Simulation summary

MoCl4* + B* -> MoCl3* + BCl* on Mo (321) by rev-vdW-DF2 (remark: this method missed its lab check; a lower path, on which other bonds change too, may exist; a reactant or product has no intact minimum) → energy barrier measured from the isolated adsorbed reactants 1.01 eV
gas-phase dissociative electron attachment e⁻ + α-terpinene → C7H9⁻ (SMILES CC1=CC=[C]CC1) + iPr, parent molecule: 1-isopropyl-4-methyl-1,3-cyclohexadiene by B2GP-PLYP-D3(BJ)//ωB97X-D3(BJ) (remark: not checked against measurements) → thermochemical reaction threshold ΔE(0 K) 3.32 eV
antipolar orthorhombic (Pbca) Hf0.5Zr0.5O2 with Gd on 6.25% of the cation sites and compensating vacancies on 1.56% of the O sites, clamped to the polar phase's (001) plane at +1% biaxial strain, in its own lowest orientation, one quasi-random Hf15Zr15Gd2O63 cell by r²SCAN+rVV10 → CN_eff(O) 3.4, mean bond length at O sites 2.148 Å
SnTaS2 (P63/mmc), r2SCAN structure by r2SCAN meta-GGA → v_F (Fermi-surface average) 9.49 ×10⁵ m/s
Ge4Se3S (P-1), interstitial F, an ordered alloy by HSE06 hybrid DFT (remark: a lower state may be missing; this method missed its lab check) → highest stable charge q 1 e, lowest charge state that is stable -1 e
Ga dangling bond (two As and one O neighbours) near the interface of Al2O3 on Ga-terminated GaAs(001), 0.5 Å into the GaAs from interface 2, the lower cation-terminated (001) face of GaAs against Al2O3, total charge 0, reaction: Ga• + H2O → Ga-OH + H by LC-ωPBE (remark: one path at one site in one model; the released atom ends up bonded, not free; not checked against measurements) → transition-state energy relative to the isolated neutral dangling bond and gas-phase H2O 0.56 eV
V_O defect in amorphous In-Ga oxide, In/Ga = 2/1, 26 sampled electron trap sites, E_F at the CBM by HSE06 (relaxed in HSE06) (remark: a learned potential made the glass; not checked against measurements) → fraction of sites where charge state +2 has the lowest formation energy 88 %, fraction of sites where charge state 0 has the lowest formation energy 12 %
MoO2Cl2 adsorption on NH2- and H-covered Si(100)-2×1, one NH2 and one H per dimer, all NH2 on the same side of the row, adsorbed as the whole molecule, 0.85 per square nanometre by r²SCAN+rVV10 (remark: at best metastable, as a reacted form is lower in r2SCAN+rVV10) → slab deformation energy 0.31 eV, adsorbate distortion energy 0.96 eV, adsorbate-surface interaction energy E_int at the adsorbed geometry -2.50 eV, nonlocal dispersion contribution to the adsorption energy -0.35 eV, change in zero-point vibrational energy on adsorption 0.02 eV, highest harmonic wavenumber of the adsorbate 998 cm-1